We ran DFT-PBEsol on a neutral Co vacancy in Ag3CuCo2Sn2 in R-3m (32-atom cell) and found that its average displacement of first-nearest-neighbor atoms away from the defect site is -0.029 Å and its max. displacement of host atoms is 0.333 Å.
When a (100)-oriented slab of Pd8SbTe2 (about 7 Å thick (on the ordered crystal's own axes), with S for the outermost Te) is calculated with DFT-PBEsol, the work function Φ is 4.86 eV.
We ran r2SCAN+D3(BJ)-ATM on a neutral vacancy on the O sublattice (next to 1 In and 2 Sc) in Sc2IrInO8 in No. 65 (24-atom cell) and found that its density of states within about 0.4 eV of the Fermi energy is 0.446 states/eV per atom.
When the (110) facet of ZrCu2Ga in No. 225 (6.5 Å film) is calculated with HISS, the density of states within about 0.2 eV of the Fermi energy is 0.407 states/eV per atom.